Simulation summary

pristine Ru(0001), Ti atom (bonded to 4 O) of intact adsorbed Ti(OiPr)4, coverage 0.63 per nm² | RPBE ΔSCF on r²SCAN+rVV10 geometries (remark: its lab check passed, but had no case like this; its calibration, in a metal, may not carry over; less sure for a transition metal in a compound) | Ti 2p3/2 BE (vs. EF, one-point calibration to experiment): 455.82 eV